Calculated properties

| Formula | System | Method | Remark | Result |
|---|---|---|---|---|
| Si(111), with one H on each top Si atom | etch step (*Si)3SiF + H2O2(g) → (*Si)2SiF(OH) + *Si(OH) (H2O2 breaking the Si-Si back bond), 1.15 nm² cell | r2SCAN+rVV10 | - | length of the new Si-O bond in the product (shorter of two) 1.69 Å; length of the new Si-O bond in the product (longer of two) 1.72 Å |
| amorphous SiO2 with 4.1 OH per nm² | reaction O-H* + SiH(NMe2)3 → O-Si(NMe2)3* + H2 (SiH(NMe2)3 = tris(dimethylamino)silane), 1.45 nm² cell | r2SCAN+rVV10 | one patch of a glass that a learned potential made; the slab has a lower form | Si–O bond length of the newly formed bond in the product 1.70 angstrom; H–O bond length of the newly formed bond in the product 0.98 angstrom |